First-principles data

single Au adatom at a close-packed step of V(110) by transition-state theory on r2SCAN+rVV10 with PBEsol's prefactor (remark: this method missed its lab check on barriers) => rate per path of descending the step by a hop (25 °C) 0.0065 s⁻¹, rate per path of descending the step by a hop (100 °C) 4.9 s⁻¹, rate per path of descending the step by a hop (250 °C) 9200 s⁻¹, rate per path of descending the step by a hop (400 °C) 600000 s⁻¹
adsorbed Au monomer at a type-B step (triangular microfacet) on Ru(0001) by transition-state theory on r2SCAN+rVV10 with PBEsol's prefactor (remark: this method missed its lab check on barriers; the program warned about an electronic state; the slab's magnetism may be an artefact) => rate per path of descending the step by a hop (25 °C) 110000 s⁻¹, rate per path of descending the step by a hop (100 °C) 2.7e+06 s⁻¹, rate per path of descending the step by a hop (250 °C) 1.1e+08 s⁻¹, rate per path of descending the step by a hop (400 °C) 8.2e+08 s⁻¹
single Fe adatom at a type-A step edge (square microfacet) of Rh(111) by transition-state theory on PBEsol (remark: the same calculation in r2SCAN+rVV10 missed its lab check on barriers) => rate per path of descending the step by a hop (25 °C) 210 s⁻¹, rate per path of descending the step by a hop (100 °C) 23000 s⁻¹, rate per path of descending the step by a hop (250 °C) 4.7e+06 s⁻¹, rate per path of descending the step by a hop (400 °C) 9.1e+07 s⁻¹
a single Ag adatom at an A step (with a square microfacet) of Cu(111) by transition-state theory on RPBE with r2SCAN+rVV10's prefactor (remark: the same calculation in r2SCAN+rVV10 missed its lab check on barriers) => rate per path of descending the step by a hop (25 °C) 280000 s⁻¹, rate per path of descending the step by a hop (100 °C) 6.2e+06 s⁻¹, rate per path of descending the step by a hop (250 °C) 2.1e+08 s⁻¹, rate per path of descending the step by a hop (400 °C) 1.5e+09 s⁻¹
a single Ti adatom at a close-packed step of Ag(100) by transition-state theory on PBEsol with r2SCAN+rVV10's prefactor (remark: the same calculation in r2SCAN+rVV10 missed its lab check on barriers; the adatom is metastable, as it's lower once it enters or rearranges the surface) => rate per path of descending the step by a hop (25 °C) 2.6e-06 s⁻¹, rate per path of descending the step by a hop (100 °C) 0.012 s⁻¹, rate per path of descending the step by a hop (250 °C) 190 s⁻¹, rate per path of descending the step by a hop (400 °C) 41000 s⁻¹
single Ir adatom at a B-type step on Ir(111) with 50% Co in the edge row, at every other site by transition-state theory on RPBE with PBEsol's prefactor (remark: the same calculation in r2SCAN+rVV10 missed its lab check on barriers; the adatom is metastable, as it's lower once it enters or rearranges the surface; the added element's arrangement is assumed) => rate per path of descending the step by a hop (25 °C) 290 s⁻¹, rate per path of descending the step by a hop (100 °C) 27000 s⁻¹, rate per path of descending the step by a hop (250 °C) 4.8e+06 s⁻¹, rate per path of descending the step by a hop (400 °C) 8.4e+07 s⁻¹
a single Al adatom at a close-packed step of Nb(110) by transition-state theory on r2SCAN+rVV10 with PBEsol's prefactor (remark: this method missed its lab check on barriers; the program warned about an electronic state; the slab's magnetism may be an artefact) => rate per path of descending the step by a hop (25 °C) 0.00018 s⁻¹, rate per path of descending the step by a hop (100 °C) 0.37 s⁻¹, rate per path of descending the step by a hop (250 °C) 2200 s⁻¹, rate per path of descending the step by a hop (400 °C) 270000 s⁻¹
single Pt adatom at a type-A step edge (square microfacet) of Zr(0001) by transition-state theory on RPBE with PBEsol's prefactor (remark: the same calculation in r2SCAN+rVV10 missed its lab check on barriers; the program warned about an electronic state; the slab's magnetism may be an artefact) => rate per path of descending the step by a hop (25 °C) 1.2e-06 s⁻¹, rate per path of descending the step by a hop (100 °C) 0.0057 s⁻¹, rate per path of descending the step by a hop (250 °C) 84 s⁻¹, rate per path of descending the step by a hop (400 °C) 17000 s⁻¹
adsorbed Ni monomer at a type-B step (triangular microfacet) on Au(111) by transition-state theory on RPBE with r2SCAN+rVV10's prefactor (remark: the same calculation in r2SCAN+rVV10 missed its lab check on barriers; the adatom is metastable, as it's lower once it enters or rearranges the surface) => rate per path of descending the step by a hop (25 °C) 19000 s⁻¹, rate per path of descending the step by a hop (100 °C) 880000 s⁻¹, rate per path of descending the step by a hop (250 °C) 6.7e+07 s⁻¹, rate per path of descending the step by a hop (400 °C) 7.4e+08 s⁻¹
adsorbed In monomer at a type-B step (triangular microfacet) on Zn(0001) by transition-state theory on r2SCAN+rVV10 (remark: this method missed its lab check on barriers) => rate per path of descending the step by a hop (25 °C) 5e+08 s⁻¹, rate per path of descending the step by a hop (100 °C) 2.2e+09 s⁻¹, rate per path of descending the step by a hop (250 °C) 1.2e+10 s⁻¹, rate per path of descending the step by a hop (400 °C) 3e+10 s⁻¹
a single Bi adatom at an A step (with a square microfacet) of Hf(0001) by transition-state theory on PBEsol (remark: the same calculation in r2SCAN+rVV10 missed its lab check on barriers) => rate per path of descending the step by a hop (25 °C) 0.20 s⁻¹, rate per path of descending the step by a hop (100 °C) 71 s⁻¹, rate per path of descending the step by a hop (250 °C) 57000 s⁻¹, rate per path of descending the step by a hop (400 °C) 2.3e+06 s⁻¹
single Mn adatom at a type-A step edge (square microfacet) of Re(0001) by transition-state theory on PBEsol with r2SCAN+rVV10's prefactor (remark: the same calculation in r2SCAN+rVV10 missed its lab check on barriers; functionals disagree on its spin) => rate per path of descending the step by a hop (25 °C) 170000 s⁻¹, rate per path of descending the step by a hop (100 °C) 4.1e+06 s⁻¹, rate per path of descending the step by a hop (250 °C) 1.5e+08 s⁻¹, rate per path of descending the step by a hop (400 °C) 1.1e+09 s⁻¹
a single Hf adatom at a close-packed step of Mo(110) by transition-state theory on r2SCAN+rVV10 (remark: this method missed its lab check on barriers; the program warned about an electronic state; the slab's magnetism may be an artefact) => rate per path of descending the step by a hop (25 °C) 1.5e-14 s⁻¹, rate per path of descending the step by a hop (100 °C) 2.6e-09 s⁻¹, rate per path of descending the step by a hop (250 °C) 0.0024 s⁻¹, rate per path of descending the step by a hop (400 °C) 5.0 s⁻¹
single Zr adatom at a close-packed step of W(110) by transition-state theory on r2SCAN+rVV10 (remark: this method missed its lab check on barriers; the slab's magnetism may be an artefact) => rate per path of descending the step by a hop (25 °C) 1.2e-17 s⁻¹, rate per path of descending the step by a hop (100 °C) 9.9e-12 s⁻¹, rate per path of descending the step by a hop (250 °C) 5.4e-05 s⁻¹, rate per path of descending the step by a hop (400 °C) 0.29 s⁻¹